Simulation summary

Calculations on K2PbSnBr2Cl4 in P1 with r2SCAN+rVV10 yield an incompressibility of 18 GPa.
Calculations on TaNi₁₃Pd₂Al₄ intermetallic in C2/m, monoclinic with r2SCAN meta-GGA yield an incompressibility of 206 GPa.